At the TM level, a neutral Y monovacancy (V_Y) in YCu2Ga2 (I4/mmm, no. 139) (calculated in a cell of 25 atoms) shows a density of states N(E) averaged over approximately E_F ± 0.4 eV of 0.492 states/eV per atom.
According to r2SCAN+rVV10, Sc3MnS6 (R3, no. 146) has a density of states N(E) averaged over approximately E_F ± 0.4 eV of 0.255 states/eV per atom, a spin polarisation in the vicinity of the Fermi level of 98.32 % and a maximum spin magnetic moment on a single atom of 3.918 Bohr magnetons.
According to rMS-RPBEl, a Cd substitutional on Zn (Cd_Zn) in Pd2NiZn (P4/mmm, no. 123) (1 out of 8) (remark: doubtful: the cells may be in different spin or electronic states, so their differences needn't come from the stated change) has a density of states N(E) averaged over approximately E_F ± 0.4 eV of 0.680 states/eV per atom.
According to LDA, YSc6Se7S (P1, no. 1) (pair in the close arrangement) has a density of states N(E) averaged over approximately E_F ± 0.4 eV of 0.456 states/eV per atom.
According to r²SCAN, Rh3CuAl4 (Pmmm, no. 47) has a density of states N(E) averaged over approximately E_F ± 0.4 eV of 0.347 states/eV per atom.
At the HSE03 level, VCu7Ru (Imm2, no. 44) shows a density of states N(E) averaged over approximately E_F ± 0.4 eV of 0.365 states/eV per atom.
At the optB88-vdW level, the neutral Sr self-interstitial (Sr_i) in Sr3MgAg8 (Cm, no. 8) (calculated in a cell of 36 atoms) (remark: doubtful: a label or description may not fit the structure that was computed) shows a density of states N(E) averaged over approximately E_F ± 0.4 eV of 0.493 states/eV per atom.
At the PBEsol level, a neutral Ge monovacancy (V_Ge) (next to 3 Si and 1 Sn) in SnGe3Si (Cm, no. 8) (calculated in a cell of 30 atoms) (remark: doubtful: it relaxed to a cell whose proportions differ from the given one's by over 8%) shows a density of states N(E) averaged over approximately E_F ± 0.4 eV of 0.249 states/eV per atom.
According to HSE12, In substituting for Au in YbAu4 (C2/m) (1 in 24) (remark: doubtful) has a density of states N(E) averaged over approximately E_F ± 0.4 eV of 0.257 states/eV per atom.
According to r²SCAN, Tl2VClF5 (I4mm, no. 107) has a density of states N(E) averaged over approximately E_F ± 0.4 eV of 0.314 states/eV per atom, a spin polarisation in the vicinity of the Fermi level of 100 % and a maximum spin magnetic moment on a single atom of 1.013 Bohr magnetons.
At the rMS-RPBEl level, a neutral Pt monovacancy (V_Pt) in half-Heusler MgPtSn (calculated in a cell of 24 atoms) shows a density of states N(E) averaged over approximately E_F ± 0.4 eV of 0.430 states/eV per atom.
At the r²SCAN level, Ta4MoRuC2N4 (Cm, no. 8) shows a density of states N(E) averaged over approximately E_F ± 0.4 eV of 0.406 states/eV per atom and an excess enthalpy over a mechanical mixture of Pm Ta2MoCN2 and Pm Ta2RuCN2 of 18.63 meV/atom.
According to optB88-vdW, Y3Pt2Ni (P21/m) has a density of states N(E) averaged over approximately E_F ± 0.4 eV of 0.657 states/eV per atom.
At the r²SCAN level, an Ag substitutional on Ge (Ag_Ge) (next to 6 Pd and 3 Ti) in TiPdGe (P-62m, no. 189) (1 out of 9) (remark: doubtful: the average over energy may be far from the value at the Fermi level itself, and can even change the other way) shows a density of states N(E) averaged over approximately E_F ± 0.4 eV of 0.634 states/eV per atom.
At the MS-PBEl level, Zr4Ta2NbVGe4 (C2/m, no. 12) shows a density of states N(E) averaged over approximately E_F ± 0.4 eV of 0.541 states/eV per atom.
At the HSE06 level, a neutral Pt vacancy in Pt2Pd3Cu (P4/mmm) (54-atom cell) shows a density of states N(E) averaged over approximately E_F ± 0.4 eV of 0.835 states/eV per atom.
At the r²SCAN level, a N substitutional on C (N_C) (site 4 of 8) in Ta4MoSi3C8 (P3m1, no. 156) (1 out of 24) shows a density of states N(E) averaged over approximately E_F ± 0.4 eV of 0.414 states/eV per atom.
At the r²SCAN level, Sr3Pd8Au (C2/m, no. 12) shows a density of states N(E) averaged over approximately E_F ± 0.4 eV of 0.594 states/eV per atom.
At the BEEF-vdW level, a neutral N monovacancy (V_N) (site 8 of 8) in Hf3Zr4TiN8 (Cm, no. 8) (calculated in a cell of 48 atoms) shows a density of states N(E) averaged over approximately E_F ± 0.4 eV of 0.350 states/eV per atom.
According to HSEsol, the neutral C self-interstitial (C_i) in Hf4TiCN4 (I4/m, no. 87) (calculated in a cell of 30 atoms) has a density of states N(E) averaged over approximately E_F ± 0.4 eV of 0.275 states/eV per atom.
According to HSE06, an Ag substitutional on Pt (Ag_Pt) in Pt2Sn3 (P63/mmc, no. 194) (Ag doping level: 8.33%) has a density of states N(E) averaged over approximately E_F ± 0.4 eV of 0.254 states/eV per atom.
At the PBEsol level, NiGa4Al (I4/mcm, no. 140) (remark: doubtful) shows a density of states N(E) averaged over approximately E_F ± 0.4 eV of 0.221 states/eV per atom.
At the r²SCAN level, PtPd5Cu6 (C2/m, no. 12) shows a density of states N(E) averaged over approximately E_F ± 0.4 eV of 1.097 states/eV per atom.
At the r2SCAN+SOC level, Ga substituting for Zn in BaMgZn2Al2 (P-3m1) (1 in 8) shows a density of states N(E) averaged over approximately E_F ± 0.4 eV of 0.436 states/eV per atom.